Simulation summary

Task: estimate the r2SCAN+rVV10 with HSE06 band edges result for SrMg2As2(0001)/GaGeTe(0001).
Answer: valence offset (film less substrate) 0.20 eV and conduction offset (film less substrate) 1.25 eV

Task: estimate the r2SCAN meta-GGA result for CoSi(001) contact to Si(001) with arsenic substituted for silicon at the interface (0.67 x 10^14 cm^-2) (remark: a nearly equal site gives another shift; an idealized interface; this method failed its lab check).
Answer: shift of the electron barrier (doped less clean) -0.08 eV

Q: What does r2SCAN+rVV10 give for I4/mmm Pt2Si(112) on Pmc21 InGaN2(100) [wurtzite (11-20)] (remark: this method failed a lab check: work of separation)?
A: The work of separation is 2.08 J/m².

Task: estimate the r2SCAN meta-GGA result for F as an interstitial at the interface of In0.25Ga0.75As on GaAs(001) (0.78×10¹⁴ per cm²).
Answer: segregation energy (from the interior of GaAs) -0.18 eV and segregation energy (from the interior of In0.25Ga0.75As) 0.01 eV

Task: estimate the r2SCAN meta-GGA result for the interface between largely disordered AlBe and amorphous ZrO2, interfacial oxygen 2 nm⁻² (remark: a learned potential made the glass).
Answer: work function of the parted electrode 4.186 eV and unrelaxed work of separation 3.122 J/m²

Task: estimate the r2SCAN+rVV10 result for Ba2CaWO6(110) covered by TiC(100).
Answer: shortest distance across 2.08 Å and interface dipole 1.01 eV

Task: estimate the HSE06 + SOC result for a HgZnSe (Hg content 56.25%)/CdSSe (Se content 56.25%) heterostructure, coherently strained to (001)-oriented CdS0.4375Se0.5625.
Answer: electron barrier from the first layer into the second 0.478 eV, hole barrier from the first layer into the second 0.527 eV, theoretical first layer's gap 0.636 eV and theoretical second layer's gap 1.641 eV

Q: What does r2SCAN meta-GGA give for the MoSi2/Si(001) interface, with interfacial Sb?
A: The interface energy is 1.74 J/m².

Task: estimate the r2SCAN+rVV10 result for BP(111)B covered by PtCoO2(01-12) (remark: this method failed a lab check: work of separation).
Answer: work of separation 2.20 J/m²

Q: What does r2SCAN meta-GGA give for the RhAs/β-Ga2O3(-201) interface?
A: The interface energy is 1.59 J/m².

Q: What does r2SCAN+rVV10 give for MgTe2(110) covered by Sc2S3(001)?
A: The work of separation is 0.41 J/m², the shortest distance across is 2.59 Å and the interface dipole is -0.75 eV.

Q: What does r2SCAN meta-GGA give for the VPd2/β-Ga2O3(-201) interface?
A: The interface energy is 1.08 J/m².

Task: estimate the r2SCAN+rVV10 result for InSiTe3(0001) covered by CoGe(110) (remark: this method failed a lab check: work of separation).
Answer: work of separation 1.06 J/m²

Task: estimate the r2SCAN with HSE06 band edges result for Na on c-BN(110) (remark: this method failed its lab check).
Answer: electron barrier 1.34 eV and hole barrier 4.44 eV

Q: What does r2SCAN+rVV10 give for bilayer ZrTeSe (remark: this method failed a lab check: work of separation)?
A: The work of separation is 0.298 J/m².

Q: What does r2SCAN+rVV10 with HSE06 band edges give for Sc3InN(110) deposited on LaYO3(001) (remark: this method failed a lab check: a barrier's change between two metals on one substrate)?
A: The electron barrier is 1.22 eV and the hole barrier is 5.14 eV.